Simulation summary

Within rev-vdW-DF2//r²SCAN+rVV10, the reaction MoO2Cl2 → MoOCl2* + O* at a full inhibitor layer of butylphosphonic acid (bound by BuPO3H2 → PC4H10O3* + ½ H2; 5.4 per nm²) on clean W(110) (cell footprint 1.48 nm²) (remark: not checked against measurements; other bonds change too; the inhibitors move aside, over an unknown barrier) is found to have a ΔE_rxn (separated reactants → adsorbed products) of -0.66 eV.
The reaction C4H10O3P* + H2 → BuPO3H2 + H* at a full inhibitor layer of butylphosphonic acid (bound by BuPO3H2 + OH* → PC4H10O3* + H2O; 5.6 per nm²) on Cu2O(100) with 5.6 bridging OH per nm² (a model of copper's native oxide) (1.43 nm² cell) was studied in optB88-vdW//r²SCAN+rVV10 (remark: r2SCAN+rVV10 missed its lab check on layers' densities and losses), where its ΔE_rxn (separated reactants → adsorbed products) equals 0.57 eV, its overall energy change of reaction from isolated reactants to isolated products equals 1.61 eV and its by-product desorption energy equals 1.04 eV.
the reaction CCHCHCHCHC* → CHCHCHC* + CHC* on Si-terminated Mo3Si(110) was studied in rev-vdW-DF2 (remark: not checked against measurements), where its ΔE_rxn (species adsorbed separately) equals 0.25 eV.
The etch step (*Si)SiHF2 → *SiH + SiF2(g) (SiF2 leaving) on Si(111) covered by 1 ML H (one per top Si atom) (simulation cell with a 1.15 nm² cross-section parallel to the surface) was studied in HSE06-D3(BJ)//r²SCAN+rVV10 (remark: r2SCAN+rVV10 missed its lab check on desorption), where its reaction energy including product desorption equals 1.88 eV and its E_des of the gaseous product equals 0.35 eV.
Within rev-vdW-DF2, SiI2CH3(ads) → SiICH3(ads) + I(ads) on Si-terminated TaSi2(10-12) (remark: not checked against measurements; the surface itself rearranges) is found to have a ΔE_rxn (species adsorbed separately) of -0.42 eV.
the reaction NiCp2* + H* → Ni(Cp)* + CpH* on Ni/Si-terminated NiSi(111) was studied in r²SCAN+rVV10//rev-vdW-DF2 (remark: this method puts whole depositions too far uphill), where its ΔE_rxn (species adsorbed separately) equals -2.48 eV.
Within r²SCAN+rVV10//rev-vdW-DF2, the reaction CC(O)O* → CO2* + C* on Mo(321) (remark: not checked against measurements) is found to have a ΔE_rxn (species adsorbed separately) of 0.02 eV.
Within r²SCAN+rVV10//rev-vdW-DF2, the reaction CH2N* → CH2* + N* on Ru(10-15) (remark: not checked against measurements) is found to have a ΔE_rxn (species adsorbed separately) of -0.42 eV.